First-principles data

Q: What does r²SCAN+rVV10 give for a surface W atom (bonded to 10 W, and to C and F of the adsorbate; 0.2 Å above the adsorbate-free surface's top heavy atom; one of 2 alike) beside reacted hexafluorobutadiene (split into 3 × F (on W) and C4F3 (on W)) on clean (110) surface of tungsten (adsorbate coverage of 0.88 per nm²) (remark: other products may be lower)?
A: The d<sub>min</sub>(W–W) is 2.68 Å, the longest W–W bond length is 3.30 Å, the bond length between surface W and adsorbate C is 2.15 Å and the bond length between surface W and adsorbate F is 2.16 Å.